Calculated properties

[MACE-MPA-0+D3(BJ) (machine-learned potential)] orthorhombic Rb2H2SeO2Cl4 (space group Cmc21, #36), neutral hydrogen interstitial (H(i)), relative to the pure elements, supercell of 44 atoms: formation energy = -0.49 eV
[HSE12s] rhombohedral Mg5Al9 (space group R-3m, #166), lead substituting for aluminum (Pb(Al)) (site 1 of 3), site fraction 1/36: DOS within ~0.4 eV of EF = 0.369 states/eV per atom
[HSE06] (010)-oriented monoclinic NiAuZn3 surface (space group P21/m, #11), 7.3 Å thick: DOS within ~0.2 eV of EF = 0.301 states/eV per atom
[LDA] (10-10)-oriented rhombohedral Sc4IrCu2Al surface (space group R-3m, #166), 6.6 Å thick (remark: doubtful: it includes the strain energy of another functional's geometry): surface energy γ = 1.94 J/m²
[MACE-MPA-0 (machine-learned potential)] monoclinic Na2Li2IrO4 (space group C2/m, #12): ΔHf = -1.51 eV/atom
[PBEsol] tetragonal MgCoPd6 (space group P4/mmm, #123): DOS within ~0.4 eV of EF = 1.107 states/eV per atom, spin polarisation of the electronic states near the Fermi level = -33.80 %, largest on-site spin moment = 2.071 Bohr magnetons
[HSEsol] (110)-oriented monoclinic ScSeS surface (space group C2/m, #12), 14.5 Å thick: calculated minimum direct energy gap = 1.422 eV
[PBEsol] La4YIn5 (space group P4/mmm), (110) surface, 10.8 Å film: surface energy γ = 0.89 J/m²
[r2SCAN+D3(BJ)-ATM] rhombohedral La2ZnVO6 (space group R-3, #148): calculated widest gap in the density of states around EF = 1.542 eV, calculated E_gap (HOMO-LUMO) = 0.652 eV
[PBEsol] orthorhombic CaAg2In2 (space group Fmmm, #69), magnesium substituting for indium (Mg(In)) (5-fold site), site fraction 1/12: lattice parameter a = 6.102 angstrom, b = 6.112 angstrom, lattice constant c = 24.90 angstrom, mean dopant-site bond length (CN = 5) = 2.744 angstrom, ΔV/V (per-atom volumes) = -0.051 %
[HSEsol] (110)-oriented tetragonal IrPtNi3Al5 surface (space group P4mm, #99), 8.2 Å thick: work function φ = 4.94 eV
[PBEsol] tetragonal Mg2In9Sn (space group P4/mmm, #123): DOS within ~0.4 eV of EF = 0.433 states/eV per atom
[PBEsol] Mg8Ag2In (space group Imm2), (010) surface, 7.1 Å film: DOS within ~0.2 eV of EF = 0.361 states/eV per atom
[HSE06] Al2SSe2 (space group Imm2), (100) surface, 11.4 Å film: calculated minimum direct energy gap = 3.439 eV
[r2SCAN+rVV10] alpha-Si3N4, silver substituting for silicon (Ag(Si)) (site 1 of 2), site fraction 1/24: net magnetic moment of the simulation cell (spin only) = 1 Bohr magnetons, largest on-site spin moment = 0.259 Bohr magnetons
[PBEsol] (100)-oriented tetragonal TaVO5 surface (space group P4/n, #85), 6.8 Å thick: E_vac − E_CBM = 5.08 eV